Calculated properties

crystal	space group	case	method	remark	maximum zone-center phonon frequency (no LO-TO splitting) [1/cm]
B2 MgAg	Pm-3m	-1.5% biaxial strain in the (001) plane	PET-OMAD-S (machine-learned potential)	without LO-TO splitting	216